compound; space group; theory; result
SnCo4Sb12; Im-3, no. 204; r2SCAN; "mean Bader effective charge Q_B of Co -0.20 e; mean Bader effective charge Q_B of Sn 0.35 e; mean Bader effective charge Q_B of Sb 0.04 e"
In9Rh4La11; Cmmm, no. 65; r2SCAN; "distance between the nearest lanthanum and rhodium atoms 2.83 Å; distance between the nearest rhodium and indium atoms 3.00 Å; distance between the nearest lanthanum and indium atoms 3.35 Å"